Q: What does ωB97X-D3(BJ) give for the gas-phase conversion of ScBr₃ to Sc(SiCl₃)Br₂ via silylation by SiHCl₃ with release of HBr (remark: an atom bridges the metal and another atom in the product)?
A: The reaction entropy at 298 K and 1 bar is -5.5 J/(mol K) and the zero-point contribution to the reaction enthalpy is -8.3 kJ/mol.

Task: estimate the rev-vdW-DF2 with HSE06 band edges result for As at the Sn position in inverse spinel SnZn₂O₄ [P4₁22] (μi = μi(pure element) for every species) (remark: not checked against measurements).
Answer: formation energy with Fermi level in mid gap 0.64 eV and most stable charge with Fermi level in mid gap 1 e

Task: estimate the DD-PBE0 on HSE06 geometries result for the Al-H pair (Al_Hf–Hᵢ) in ordered Hf₀.₅Zr₀.₅O₂ [Pc] (polar orthorhombic phase, Hf and Zr in alternate (001) planes, charge -1, spin 1/2, about C1 symmetry, nucleus: Zr with 7 O at 2.07 to 2.25 Å, 3.54 Å from the atom with the most spin) (remark: hardly checked against measurements for such a metal; this charge is never the stable one; much of the isotropic part may be the PAW potential's error; the isotropic part is numerically unsure by about 3 MHz; the orbital term is left out, and may be large; the isotropic part lacks core polarization).
Answer: isotropic ⁹¹Zr hyperfine coupling a -15.4 MHz

Q: What does r²SCAN molecular dynamics give for a recoiling Al atom in AlAs [F-43m] (bonded to 4 As, 144-atom cell at 0 K, kicked about 3° off [111], 3° from pointing at a bonded neighbour, on a line that passes 0.1 Å from the As atom 2.5 Å ahead, one trajectory after a recoil of 24.8 eV)?
A: The distance of the struck atom from its site (at 37.09 fs) is 0.58 Å, the distance of the struck atom from its site (at 54.31 fs) is 1.54 Å, the distance of the struck atom from its site (at 81.99 fs) is 2.92 Å, the distance of the struck atom from its site (at 122.46 fs) is 3.73 Å, the distance of the struck atom from its site (at 180.34 fs) is 4.62 Å and the distance of the struck atom from its site (at 272.87 fs) is 4.62 Å.

Q: What does PBEsol ΔSCF on HSE06 geometries give for a Ga atom (bonded to 5 O at 1.81 to 2.21 Å; 3.7 Å from the defect's centre; 0.9 Å into the amorphous InGaZnO4 from the interface) at C on O's site with added H (charge +7; 4.6 Å into the amorphous InGaZnO4 from the interface) in a stack of bilayer of a-Al₂O₃ on top of a-InGaZnO₄ (remark: atoms' shifts narrowly missed their lab check; one small model of the interface; includes a wider rearrangement of the stack; an unsure alignment; atoms move off their sites)?
A: The core-level Ga 2p binding-energy shift (relative to the mean line inside the amorphous InGaZnO4 without the defect) is 1.48 eV, the initial-state part of the Ga 2p shift (relative to the mean line inside the amorphous InGaZnO4 without the defect) is 1.22 eV and the final-state (screening) part of the Ga 2p shift (relative to the mean line inside the amorphous InGaZnO4 without the defect) is 0.26 eV.

Task: estimate the optB88-vdW//rev-vdW-DF2 result for BH₃ on ruthenium(101̄5) with a Me-amd precoverage of 2.4 per nm² (1.69 nm² cell, Me-amd: N,N'-dimethylacetamidinate) (remark: the same calculation in rev-vdW-DF2 missed its lab check on clean surfaces).
Answer: adsorption energy (negative if bound) -2.46 eV

Q: What does DD-PBE0 on HSE06 geometries give for the Au-Fe pair (Au_Si–Feᵢ) in diamond cubic Si (charge -1, spin 2, about Cs symmetry, nucleus: Si with 4 Si at 2.33 to 2.43 Å and 1 Fe at 2.41 Å, 2.41 Å from the atom with the most spin, mean of 2 alike) (remark: the ground state is unsure; the isotropic part lacks core polarization)?
A: The isotropic ²⁹Si hyperfine coupling a is 3.07 MHz and the axial ²⁹Si hyperfine coupling b (A∥ = a + 2b) is 1.45 MHz.

Q: What does HSE06 on r²SCAN geometries give for an In atom (bonded to 6 O at 2.13 to 2.23 Å) in amorphous In-Zn oxide (In:Zn = 1:2) (defect-free, quenched sample 7) (remark: such values missed their lab check, which had only other elements; a learned potential made the glass)?
A: The quadrupole coupling C_Q of ¹¹⁵In is 86 MHz.

Q: What does r²SCAN give for a missing oxygen atom with 2 added hydrogen atoms near the interface of o-Hf₀.₅Zr₀.₅O₂(100) on a-Al₂O₃ (0.7 Å from interface 1 on the amorphous Al₂O₃ side) (remark: one site in one model; this method missed its lab check)?
A: The O-H bond length (charge state +2) is 0.973 Å, the harmonic O-H stretch wavenumber (charge state +2) is 3584 cm-1, the anharmonic O-H stretch wavenumber (charge state +2) is 3379 cm-1, the harmonic O-D stretch wavenumber (charge state +2) is 2609 cm-1 and the anharmonic O-D stretch wavenumber (charge state +2) is 2500 cm-1.

Task: estimate the HSE06 result for polar orthorhombic (Pca21) ZrO2 with Eu on 12.5% of the cation sites and compensating vacancies on 3.12% of the O sites (stress-free, one quasi-random Zr28Eu4O62 cell, single domain, axis 1 the long one and 3 along the polarization as counted from fluorite) (remark: not checked against measurements; a more distorted form of the stress-free polar phase is lower).
Answer: elastic constant C11 315 GPa, elastic constant C22 364 GPa, elastic constant C33 379 GPa, elastic constant C23 133 GPa, elastic constant C13 106 GPa and elastic constant C12 128 GPa

Q: What does HSE06//r²SCAN+rVV10 give for the reaction OH(surface) + HBr(g) → Br(surface) + H2O(g) on restructured, hydroxylated h-La₂O₃(0001) surface bearing OH, after OH-to-Br exchange at 7.5 sites per nm² (simulation cell with a 1.20 nm² cross-section parallel to the surface) (remark: not checked against measurements; a rebuilt layer, which a real surface needn't reach)?
A: The mean reaction energy (from 5.0 per nm² up to this coverage) is -0.96 eV.

Task: estimate the optB88-vdW//rev-vdW-DF2 result for the reaction EtCpH* → (EtCp)* + H* on Si-terminated NiSi2(111) precovered with 13.0 Si per nm² (1.15 nm² cell, EtCpH: 1-ethylcyclopentadiene) (remark: the same calculation in rev-vdW-DF2 missed its lab check on clean surfaces' barriers; the barrier may be too high, as the path starts above the reactants' lowest state; the surface itself rearranges).
Answer: energy of the transition state relative to the gas-phase reactant -0.40 eV and energy of the transition state less that on the clean surface, both relative to the gas 0.03 eV

Q: What does r²SCAN give for Ag diffusion along the coincidence interface of Cu(111) with Ta-terminated WC-type TaN(0001) (4:3 coincidence cell, rotation angle 30°, TaN strained by -0.6% and -0.6%) (remark: this method missed its lab check; an idealized interface)?
A: The segregation energy from its most stable site in bulk Cu (negative if bound) is -0.02 eV.

Task: estimate the PBEsol on HSE06 geometries result for Nb at the Si position in β-Si₃N₄ (charge 0, spin 1/2, about Cs symmetry, nucleus: Si with 4 N at 1.71 to 1.76 Å, 3.0 Å from the atom with the most spin, mean of 2 alike).
Answer: net spin on the atom (in its Voronoi cell) 0.025 electrons

Q: What does transition-state theory with Eckart tunneling on ωB97M-V//ωB97X-D3(BJ) give for the gas-phase ligand metathesis V(N(CH₃)₂)4 + AlH₃ → VH(N(CH₃)₂)3 + AlH₂(N(CH₃)₂) (remark: not checked against measurements; overstated, as the saddle lies below the reactants; the pair may be trapped as a complex)?
A: The log10 of the rate constant in cm³ molecule⁻¹ s⁻¹ (100 °C, high-pressure limit) is -10.9, the log10 of the rate constant in cm³ molecule⁻¹ s⁻¹ (200 °C, high-pressure limit) is -11.3, the log10 of the rate constant in cm³ molecule⁻¹ s⁻¹ (300 °C, high-pressure limit) is -11.5 and the log10 of the rate constant in cm³ molecule⁻¹ s⁻¹ (400 °C, high-pressure limit) is -11.6.

Task: estimate the r²SCAN-D4//ωB97X-D3(BJ) result for the gas-phase dissociation Ti(OMe)3(OSiMe3) → Ti(OMe)3 + OSiMe3 (remark: not checked against measurements).
Answer: bond dissociation energy at 0 K 4.88 eV

Q: What does harmonic transition-state theory on rev-vdW-DF2 give for the reaction HCHO* → CH2* + O* on Ir(111) precovered with 1.9 (MeCp) per nm² (1.61 nm² cell) (remark: this method missed its lab check on clean surfaces' barriers; any barrier to entering the layer is left out)?
A: The log10 of the reaction probability per collision from the gas (300 °C, if the layer doesn't block it) is -4.4.

Q: What does r²SCAN+rVV10 give for the etch step (*Ge)GeF3 + F(g) → *Ge• + GeF4(g) (F• breaking the last Ge-Ge back bond; once the site has reacted with 2 HF) on (111) surface of germanium with one H atop every top-layer Ge atom (simulation cell with a 1.25 nm² cross-section parallel to the surface) (remark: not checked against measurements; its electronic state is in doubt)?
A: The reaction energy (from the separated reactants to the separated products) is -2.96 eV, the reaction energy (from the separated reactants to the adsorbed products, before desorption) is -3.27 eV and the desorption energy of the gaseous product is 0.31 eV.

Q: What does PBEsol ΔSCF on r²SCAN+rVV10 geometries give for a surface O atom (bonded to H and Zr, and to Zn of the adsorbate; 0.4 Å above the adsorbate-free surface's top heavy atom) beside intact adsorbed ZnEt2 on hydroxylated m-ZrO₂(1̄11) slab with 4.5 bridge-bonded OH per nm² of surface (surface concentration Γ = 0.75 nm⁻²) (remark: its lab check passed, but had no case like this; a bond of the surface opens)?
A: The core-level O 1s binding energy (from the vacuum level of the adsorbate-free surface, calibrated to one measured line) is 535.96 eV and the core-level O 1s binding-energy shift (relative to the substrate's own line) is 1.13 eV.

Q: What does finite-field PBEsol give for those unreacted O-H bonds that were held in place (3 per cell) around the step O-SiMe3* + ZrCl4 → O-ZrCl3* + SiMe3Cl (earlier: SiMe3(NMe2) binds at O-H and loses NMe2 as HNMe2) on (101) surface of α-cristobalite SiO₂ with 4.9 Q³ silanols/nm² (cell covering 1.6 square nanometres) (remark: not checked against measurements; the product may have lower forms; each bond is taken as a local mode)?
A: The summed infrared intensity of their stretches (after the step, field normal to the surface) is 30 km/mol.

Task: estimate the DD-PBE0 result for interstitial H in amorphous In-Ga-Sn oxide (In:Ga:Sn = 4:1:1) (mean over sites) (remark: a learned potential made the glass; not checked against measurements; in r2SCAN it would probably ionise first at most sites).
Answer: lowest single-hop barrier (charge -1, H moves among the metals) 0.84 eV

Q: What does r²SCAN give for N substituting for O at the (-111) twin boundary in monoclinic HfO2 (substituting for O 3.1 Å from the boundary plane, charge -1, one solute atom per 1.32 nm²) (remark: not checked against measurements; no finite-size charge correction; the two grains differ in potential)?
A: The segregation energy from a substitutional site in bulk HfO2 (negative if bound) is -0.09 eV.

Task: estimate the r²SCAN result for a Zn atom (bonded to 4 O at 1.94 to 2.14 Å) in a-Ga-Zn-O (cation ratio Ga:Zn = 1:2) (pristine structure from quench run 4) (remark: such values missed their lab check; a learned potential made the glass).
Answer: quadrupole coupling C_Q of ⁶⁷Zn -17.2 MHz and field-gradient asymmetry η 0.82

Task: estimate the r²SCAN result for an O atom (bonded to 1 In and 2 Ga; 3.82 Å from the defect) at interstitial H (charge +1; as a hydroxyl; nearest metals Ga at 2.4 Å, In at 2.6 Å, In at 2.7 Å, In at 3.0 Å and Ga at 3.1 Å) in a-In-Ga-O (cation ratio In:Ga = 1:2) (remark: such values missed their lab check; a learned potential made the glass).
Answer: quadrupole coupling C_Q of ¹⁷O 5.12 MHz and field-gradient asymmetry η 0.47